Simulation summary

r²SCAN gives Sc2PbTiO6 (R3) (+3.6% biaxial strain in the (0001) plane) an ε_s of 40.5.

GFN1-xTB (tight binding) predicts that ordered In0.25Ga0.75P (P3m1) (biaxially strained by -3.6% in the (10-10) plane) has an average volume per atom of 22.1 A^3/atom.

WC predicts that ordered Ga0.5Al0.5N (P4/mmm) (remark: without LO-TO splitting) has a highest optical phonon frequency at Γ of 657 cm^-1.

r2SCAN+D3(BJ) gives TaSe2 (R-3m) (+1% biaxial strain in the (0001) plane) (remark: without LO-TO splitting) a highest optical phonon frequency at Γ of 264 cm^-1.

SevenNet-0 (machine-learned potential) gives SrCdS2O8 (R-3) (remark: without LO-TO splitting) a highest optical phonon frequency at Γ of 1110 cm^-1.

PBEsol+D3(BJ) predicts that CsH2I (Pmmn) (remark: doubtful) has a hole effective mass (harmonic mean over directions) of 1.219 m_e.

LDA (VWN) gives Li5Cd4 (P-3m1) (on the lattice of Li5In4) an average DOS within approximately ±0.2 eV of the Fermi level of 0.386 states/eV per atom.

r²SCAN predicts that delafossite AgAlO2 (R-3m) (biaxially strained by +0.5% in the (0001) plane) has a strain energy of 0.556 meV/atom and a half-trace of the in-plane stress tensor (compression negative) of 1.924 GPa.